With HSE06, we obtain for monoclinic Pd₂Sn₂SeS₅ in Cm (remark: doubtful: it includes the strain energy of another functional's geometry) an alloy formation enthalpy from the C2/m parent compounds PdSnSe₃ and PdSnS₃ of -2.330 meV/atom.
With HSE06, we obtain for monoclinic PdSnSeS₂ in C2/m (remark: doubtful: it includes the strain energy of another functional's geometry) an alloy formation enthalpy from the C2/m parent compounds PdSnSe₃ and PdSnS₃ of -5.537 meV/atom.